First-principles data

- Na2LiF3 (P-3m1), -1% biaxial strain in the (0001) plane: PBE (remark: without LO-TO splitting) highest phonon wavenumber at q = 0 (without LO–TO splitting) 483 cm⁻¹
- InGaAl2N4 (Pm), uniaxial strain ε = +0.75% along [100]: PBEsol (remark: without LO-TO splitting) highest phonon wavenumber at q = 0 (without LO–TO splitting) 715 cm⁻¹
- Tl2InGaSe4 (I-42m): LDA (remark: without LO-TO splitting) highest phonon wavenumber at q = 0 (without LO–TO splitting) 254 cm⁻¹
- Na3AlSiSe (Ima2): SevenNet-0+D3(BJ) (machine-learned potential) (remark: without LO-TO splitting) highest phonon wavenumber at q = 0 (without LO–TO splitting) 380 cm⁻¹